Calculated properties

compound	symmetry	system	method	remark	result
C54-titanium disilicide	-	pair made of an As dopant on a Si site and the Si vacancy, in the lowest-energy configuration along its migration path	GGA-PBEsol	a rival form or path lies close; not checked against measurements	lowest principal value of the elastic dipole (positive if it expands the crystal) -1.5 eV; middle principal value of the elastic dipole (positive if it expands the crystal) 0.2 eV; highest principal value of the elastic dipole (positive if it expands the crystal) 2.6 eV
wurtzite AlN	P63mc	B on Al's site next to a vacancy of N, in its lowest form at each charge	HSE06 hybrid DFT	not checked against measurements	lowest principal value of the elastic dipole (positive if it expands the crystal) (charge +1, Fermi level at the valence band top) -19.6 eV; middle principal value of the elastic dipole (positive if it expands the crystal) (charge +1, Fermi level at the valence band top) -12.7 eV; highest principal value of the elastic dipole (positive if it expands the crystal) (charge +1, Fermi level at the valence band top) -2.0 eV
wurtzite zinc(II) oxide	-	pair made of a Li dopant on a Zn site and the Zn vacancy, in the lowest-energy configuration along its migration path	HSE06 hybrid DFT	the pair may not be bound; a rival form or path lies close; not checked against measurements	lowest principal value of the elastic dipole (positive if it expands the crystal) (charge -3, Fermi level at the valence band top) 0.5 eV; middle principal value of the elastic dipole (positive if it expands the crystal) (charge -3, Fermi level at the valence band top) 0.7 eV; highest principal value of the elastic dipole (positive if it expands the crystal) (charge -3, Fermi level at the valence band top) 1.2 eV
zircon-type hafnium orthosilicate	-	N dopant on an O site, charge-state-specific ground-state geometry	r2SCAN meta-GGA	not checked against measurements	lowest principal value of the elastic dipole (positive if it expands the crystal) (charge -1, Fermi level at the valence band top) 3.4 eV; middle principal value of the elastic dipole (positive if it expands the crystal) (charge -1, Fermi level at the valence band top) 4.1 eV; highest principal value of the elastic dipole (positive if it expands the crystal) (charge -1, Fermi level at the valence band top) 7.4 eV
corundum (aluminum oxide)	-	pair made of a Mg dopant on an Al site and the O vacancy, charge-state-specific ground-state geometry	r2SCAN meta-GGA	not checked against measurements	lowest principal value of the elastic dipole (positive if it expands the crystal) (charge -1, Fermi level at the valence band top) -1.3 eV; middle principal value of the elastic dipole (positive if it expands the crystal) (charge -1, Fermi level at the valence band top) 7.2 eV; highest principal value of the elastic dipole (positive if it expands the crystal) (charge -1, Fermi level at the valence band top) 8.9 eV
zinc-blende Si₀.₅Ge₀.₅	-	pair made of a Ga dopant on a Si site and a P dopant on a Ge site, atomically ordered alloy, global-minimum geometry for each charge state q	HSE06 hybrid DFT	not checked against measurements	lowest principal value of the elastic dipole (positive if it expands the crystal) (charge 0) -1.4 eV; middle principal value of the elastic dipole (positive if it expands the crystal) (charge 0) -1.4 eV; highest principal value of the elastic dipole (positive if it expands the crystal) (charge 0) -1.1 eV
4H-SiC	P63mc	P on C's site next to interstitial H, in its lowest form at each charge	DD-r²SCAN	the pair may not be bound; not checked against measurements	lowest principal value of the elastic dipole (positive if it expands the crystal) (charge +2, Fermi level at the valence band top) 19.2 eV; middle principal value of the elastic dipole (positive if it expands the crystal) (charge +2, Fermi level at the valence band top) 23.9 eV; highest principal value of the elastic dipole (positive if it expands the crystal) (charge +2, Fermi level at the valence band top) 24.3 eV
baddeleyite-type hafnia	-	P dopant on a Hf site, charge-state-specific ground-state geometry	r2SCAN meta-GGA	not checked against measurements	lowest principal value of the elastic dipole (positive if it expands the crystal) (charge -1, Fermi level at the valence band top) 0.7 eV; middle principal value of the elastic dipole (positive if it expands the crystal) (charge -1, Fermi level at the valence band top) 7.1 eV; highest principal value of the elastic dipole (positive if it expands the crystal) (charge -1, Fermi level at the valence band top) 12.7 eV
β-silicon nitride	P6₃/m	pair made of a B dopant on a Si site and the N vacancy, charge-state-specific ground-state geometry	DD-r²SCAN	not checked against measurements	lowest principal value of the elastic dipole (positive if it expands the crystal) (charge 0) -19.6 eV; middle principal value of the elastic dipole (positive if it expands the crystal) (charge 0) -19.0 eV; highest principal value of the elastic dipole (positive if it expands the crystal) (charge 0) -3.1 eV
hexagonal La2O3	P-3m1	Al on La's site next to a vacancy of O, in its lowest form at each charge	r2SCAN meta-GGA	not checked against measurements	lowest principal value of the elastic dipole (positive if it expands the crystal) (charge 0) -8.4 eV; middle principal value of the elastic dipole (positive if it expands the crystal) (charge 0) -7.6 eV; highest principal value of the elastic dipole (positive if it expands the crystal) (charge 0) 2.4 eV
wurtzite gallium(III) nitride	-	pair made of an Y dopant on a Ga site and the Ga vacancy, in the lowest-energy configuration along its migration path	GGA-PBEsol	a rival form or path lies close; not checked against measurements	lowest principal value of the elastic dipole (positive if it expands the crystal) (charge -3, Fermi level at the valence band top) -0.4 eV; middle principal value of the elastic dipole (positive if it expands the crystal) (charge -3, Fermi level at the valence band top) 17.5 eV; highest principal value of the elastic dipole (positive if it expands the crystal) (charge -3, Fermi level at the valence band top) 21.4 eV
monoclinic zirconium dioxide	-	pair made of a F dopant on an O site and the O vacancy, charge-state-specific ground-state geometry	DD-r²SCAN	the supercell may bias an open shell's anisotropy; not checked against measurements	lowest principal value of the elastic dipole (positive if it expands the crystal) (charge 0) -2.6 eV; middle principal value of the elastic dipole (positive if it expands the crystal) (charge 0) -0.1 eV; highest principal value of the elastic dipole (positive if it expands the crystal) (charge 0) 5.1 eV
quartz (silicon dioxide)	P3₂21	Zn interstitial defect, in the lowest-energy configuration along its migration path	r2SCAN meta-GGA	a rival form or path lies close; not checked against measurements	lowest principal value of the elastic dipole (positive if it expands the crystal) (charge 0) 0.1 eV; middle principal value of the elastic dipole (positive if it expands the crystal) (charge 0) 7.1 eV; highest principal value of the elastic dipole (positive if it expands the crystal) (charge 0) 12.3 eV
InGaZnO₄ (IGZO)	P2/m	Sn dopant on an In site, cations ordered, energetically most favourable configuration at each charge	DD-r²SCAN	not checked against measurements	lowest principal value of the elastic dipole (positive if it expands the crystal) (charge +1, Fermi level at the valence band top) -4.1 eV; middle principal value of the elastic dipole (positive if it expands the crystal) (charge +1, Fermi level at the valence band top) -2.4 eV; highest principal value of the elastic dipole (positive if it expands the crystal) (charge +1, Fermi level at the valence band top) 3.8 eV
Ta (tantalum metal)	Im3̄m	Al-vacancy complex, in the lowest-energy configuration along its migration path	GGA-PBEsol	a rival form or path lies close; this method missed its lab check	lowest principal value of the elastic dipole (positive if it expands the crystal) -14.0 eV; middle principal value of the elastic dipole (positive if it expands the crystal) -14.0 eV; highest principal value of the elastic dipole (positive if it expands the crystal) -12.0 eV
diamond cubic silicon	Fd3̄m	pair made of a substitutional Zn dopant and a Na interstitial defect, charge-state-specific ground-state geometry	HSE06 hybrid DFT	-	lowest principal value of the elastic dipole (positive if it expands the crystal) (charge -1, Fermi level at the valence band top) 9.7 eV; middle principal value of the elastic dipole (positive if it expands the crystal) (charge -1, Fermi level at the valence band top) 9.7 eV; highest principal value of the elastic dipole (positive if it expands the crystal) (charge -1, Fermi level at the valence band top) 10.3 eV
c-indium(III) oxide	-	pair made of a H interstitial defect and interstitial O, charge-state-specific ground-state geometry	HSE06 hybrid DFT	the pair may not be bound; the supercell may bias an open shell's anisotropy; not checked against measurements	lowest principal value of the elastic dipole (positive if it expands the crystal) (charge +2, Fermi level at the valence band top) 11.6 eV; middle principal value of the elastic dipole (positive if it expands the crystal) (charge +2, Fermi level at the valence band top) 14.6 eV; highest principal value of the elastic dipole (positive if it expands the crystal) (charge +2, Fermi level at the valence band top) 19.2 eV
ZB indium(III) phosphide	-	Ge dopant on a P site, charge-state-specific ground-state geometry	r2SCAN meta-GGA	-	lowest principal value of the elastic dipole (positive if it expands the crystal) (charge 0) -0.7 eV; middle principal value of the elastic dipole (positive if it expands the crystal) (charge 0) 4.7 eV; highest principal value of the elastic dipole (positive if it expands the crystal) (charge 0) 4.7 eV
rutile stannic oxide	-	interstitial O, charge-state-specific ground-state geometry	r2SCAN meta-GGA	not checked against measurements	lowest principal value of the elastic dipole (positive if it expands the crystal) (charge +2, Fermi level at the valence band top) 5.9 eV; middle principal value of the elastic dipole (positive if it expands the crystal) (charge +2, Fermi level at the valence band top) 10.1 eV; highest principal value of the elastic dipole (positive if it expands the crystal) (charge +2, Fermi level at the valence band top) 13.4 eV
θ-CuAl2	I4/mcm	S on Cu's site	GGA-PBEsol	not checked against measurements	lowest principal value of the elastic dipole (positive if it expands the crystal) 2.5 eV; middle principal value of the elastic dipole (positive if it expands the crystal) 3.2 eV; highest principal value of the elastic dipole (positive if it expands the crystal) 9.3 eV
zinc-blende gallium(III) arsenide	F4̄3m	pair made of a B dopant on a Ga site and the As vacancy, charge-state-specific ground-state geometry	DD-r²SCAN	-	lowest principal value of the elastic dipole (positive if it expands the crystal) (charge +3, Fermi level at the valence band top) 1.3 eV; middle principal value of the elastic dipole (positive if it expands the crystal) (charge +3, Fermi level at the valence band top) 1.3 eV; highest principal value of the elastic dipole (positive if it expands the crystal) (charge +3, Fermi level at the valence band top) 8.2 eV
zinc-blende ZnS	F4̄3m	pair made of the Zn vacancy and a H interstitial defect, charge-state-specific ground-state geometry	DD-r²SCAN	not checked against measurements	lowest principal value of the elastic dipole (positive if it expands the crystal) (charge -1, Fermi level at the valence band top) -3.7 eV; middle principal value of the elastic dipole (positive if it expands the crystal) (charge -1, Fermi level at the valence band top) -1.6 eV; highest principal value of the elastic dipole (positive if it expands the crystal) (charge -1, Fermi level at the valence band top) -1.6 eV
diamond (carbon)	-	substitutional Se dopant, charge-state-specific ground-state geometry	r2SCAN meta-GGA	-	lowest principal value of the elastic dipole (positive if it expands the crystal) (charge +1, Fermi level at the valence band top) 22.3 eV; middle principal value of the elastic dipole (positive if it expands the crystal) (charge +1, Fermi level at the valence band top) 41.2 eV; highest principal value of the elastic dipole (positive if it expands the crystal) (charge +1, Fermi level at the valence band top) 41.2 eV
Si₂N₂O (disilicon dinitride oxide)	Cmc2₁	La interstitial defect, in the lowest-energy configuration along its migration path	HSE06 hybrid DFT	not checked against measurements	lowest principal value of the elastic dipole (positive if it expands the crystal) (charge +3, Fermi level at the valence band top) -1.0 eV; middle principal value of the elastic dipole (positive if it expands the crystal) (charge +3, Fermi level at the valence band top) 2.5 eV; highest principal value of the elastic dipole (positive if it expands the crystal) (charge +3, Fermi level at the valence band top) 12.7 eV